Computed values

rev-vdW-DF2//r2SCAN+rVV10 gives the etch reaction GaF3(s) + NMe3(g) → GaF3(NMe3)(g) of bulk GaF3 (space group R-3c) (remark: only r2SCAN+rVV10 has a lab check's verdict) an overall reaction energy per atom removed of 0.42 eV.